DFT results

compound	case	theory	remark	result
hexagonal boron nitride	pair made of a vacant nitrogen site and an interstitial hydrogen atom, at the measured lattice, charge 0, atom: B with 1 H at 1.18 Å and 2 N at 1.43 Å, 1.2 Å from the defect	PBEsol ΔSCF on r2SCAN geometries	such values missed their lab check, which had only other elements	B 1s core-level binding energy shift from the defect-free crystal -0.67 eV
zinc-blende boron arsenide	pair made of an arsenic antisite on the boron site and an interstitial hydrogen atom, charge -1, atom: B with 4 As at 2.05 to 2.07 Å, 5.4 Å from the defect	r2SCAN ΔSCF	such values missed their lab check, which had only other elements; one k-point can split like atoms by about 0.3 eV	B 1s core-level binding energy shift from the defect-free crystal -0.40 eV; B 1s BE shift due to initial-state effects, relative to the perfect lattice -0.35 eV; ΔEB(B 1s) due to final-state effects (vs. the pristine host) -0.05 eV